First-principles data

crystal  space group  theory  remark  result
trigonal Ga₂In₂SSe₃  P3m1  MACE-MPA-0+D3(BJ) (machine-learned potential)  -  VRH shear modulus G 14.35 GPa; Young's modulus (Voigt–Reuss–Hill average) 35.36 GPa; elastic tensor component C11 75.43 GPa; elastic tensor component C12 27.93 GPa; elastic tensor component C13 5.10 GPa; elastic tensor component C33 20.27 GPa
orthorhombic AlCu₂Pt  Cmmm  EAM (force field)  doubtful: it relaxed to a cell whose proportions differ from the given one's by over 8%  VRH shear modulus G 37.86 GPa; Young's modulus (Voigt–Reuss–Hill average) 103.3 GPa; Poisson's ratio ν_H in the Hill approximation 0.365; v_L (polycrystal) 4.025 km/s; shear sound speed (polycrystalline) 1.858 km/s; Debye temperature derived from elastic moduli 263.5 K
cubic perovskite NbO₃Sr  Pm3̄m  LDA  -  VRH shear modulus G 96.28 GPa; Young's modulus (Voigt–Reuss–Hill average) 249.6 GPa; elastic tensor component C11 421.4 GPa; elastic tensor component C12 95.28 GPa; elastic tensor component C44 66.67 GPa; Poisson's ratio ν_H in the Hill approximation 0.296
trigonal Al₂As₃Ga₃InN₃  P31m  MACE-MPA-0 (machine-learned potential)  -  VRH shear modulus G 35.54 GPa; Young's modulus (Voigt–Reuss–Hill average) 92.70 GPa; elastic tensor component C11 118.8 GPa; elastic tensor component C12 56.70 GPa; elastic tensor component C13 51.56 GPa; elastic tensor component C33 155.8 GPa